Computed values

Co(Me-amd)2 adsorbed on Co/Si-terminated CoSi2(110), Me-amd: N,N'-dimethylacetamidinate
functional: rev-vdW-DF2
change in zero-point energy upon adsorption: 0.1 eV
total net Bader charge summed over the adsorbate atoms: -1.20 e
change in work function due to adsorption of one adsorbate per 1.62 nm²: -1.45 eV
maximum harmonic vibrational wavenumber of the adsorbate: 3038 1/cm